Computed values

InGaZnO<sub>4</sub> in a low-density amorphous state at 5.24 g/cm³, O atom (bonded to 3 In; 3.52 Å from the defect) at an O vacancy holding one H (charge -1; as H on metal; the missing O was bonded to 2 In and 1 Zn; nearest metals In at 1.6 Å, In at 1.8 Å, Zn at 2.2 Å, Zn at 2.6 Å and In at 3.4 Å) / r²SCAN (remark: not checked against measurements; a learned potential made the glass; metals trap two of the electrons, and in HSE06 such forms are almost never as stable as charge +1; without the cell's charged background, about 0.2 eV higher per unit of positive charge; with the core hole its sign may differ) / O 1s binding energy shift in the initial-state approximation, relative to the O mean in the pristine film -0.12 eV / initial-state O 1s core-level binding energy shift relative to the same atom in the defect-free structure 0.20 eV